Computed values

r2SCAN+rVV10 predicts that a free-standing (001) film of 6 cation layers cut from polar orthorhombic (Pca21) Hf0.5Zr0.5O2 (polar axis c, Hf and Zr in alternate planes, with 1 HF taken up on each face per 26 Å² cell, faces named by its polarization as cut) (remark: not checked against measurements; the film left that phase as it relaxed, and what it became depends on the search) has an average bond length in cation layer 1 from the positive polar surface of 2.087 Å, an average bond length in cation layer 2 from the positive polar surface of 2.119 Å, an average bond length in cation layer 3 from the positive polar surface of 2.120 Å, an average bond length in cation layer 4 from the positive polar surface of 2.120 Å, an average bond length in cation layer 5 from the positive polar surface of 2.119 Å and an average bond length in cation layer 6 from the positive polar surface of 2.087 Å.